DFT results

rev-vdW-DF2 run on bare Al(111), ordered monolayer of the sulfonic acid C12H26O3S (R-SO3H → RSO3* + ½ H2, R = dodecyl), 3.63 molecules per nm², 1 per cell (remark: this kind of calculation missed its lab check; such tilts were far too large) finished: chain tilt θ_t away from the perpendicular to the surface = 48 °
rev-vdW-DF2 run on uncoated rutile-phase TiO2(110), ordered monolayer of the thiol C11H25NS (R-SH → RS* + H*, R = 11-aminoundecyl, H* on a surface anion), 2.61 molecules per nm², 1 per cell (remark: this kind of calculation missed its lab check; sensitive to the slab's thickness; such tilts were far too large) finished: chain tilt θ_t away from the perpendicular to the surface = 64 °